First-principles data

a search for surface states (r²SCAN) predicts that As2 O6 Sr1 (P-31m, no. 162) (face: (0 0 1)) has a calculated extension of filled surface states into the gap from the valence band edge of 0.36 eV. a search for surface states (r²SCAN) gives Ba3P6O6N8 (P-3) (face: (0 0 1)) a calculated extension of filled surface states into the gap from the valence band edge of 0.00 eV. a search for surface states (r²SCAN) predicts that Ba4 O9 Ta2 (P321, no. 150) has a calculated extension of filled surface states into the gap from the valence band edge of 0.22 eV. a search for surface states (r²SCAN) predicts that O3 Sr1 Zr1 (Cmcm, no. 63) (remark: may differ on a face or cut of like energy; the crystal distorts in a learned potential) has a calculated extension of filled surface states into the gap from the valence band edge of 0.65 eV. a search for surface states (r²SCAN) gives orthorhombic BaSiO3 a calculated extension of filled surface states into the gap from the valence band edge of 0.34 eV. a search for surface states (r²SCAN) predicts that Ba3 Hf2 O7 (I4/mmm, no. 139) has a calculated extension of filled surface states into the gap from the valence band edge of 0.02 eV.